Calculated properties

formula  space group  case  functional  remark  result
BN  F-43m  Mn migration by the interstitial mechanism, path: the lowest for long-range travel, charge +2  GGA-PBEsol  a change of spin could lower the barrier; a rival form or path lies close; not checked against measurements  migration volume (positive if pressure raises the barrier) 1.3 Å³; slope of the migration barrier with tensile biaxial strain in the (001) plane (minimum over orientations) -75 meV/%; slope of the migration barrier with tensile biaxial strain in the (001) plane (maximum over orientations) 6 meV/%; slope of the migration barrier with tensile strain under uniaxial stress along [110] (minimum over orientations) -158 meV/%; slope of the migration barrier with tensile strain under uniaxial stress along [110] (maximum over orientations) 164 meV/%
rutile GeO2  P42/mnm  Ca migration by the interstitial mechanism, path: the lowest for long-range travel along one line, charge +2  HSE  a rival form or path lies close; not checked against measurements  migration volume (positive if pressure raises the barrier) 2.8 Å³; slope of the migration barrier with tensile biaxial strain in the (001) plane -307 meV/%; slope of the migration barrier with tensile strain under uniaxial stress along [100] (minimum over orientations) -136 meV/%; slope of the migration barrier with tensile strain under uniaxial stress along [100] (maximum over orientations) -33 meV/%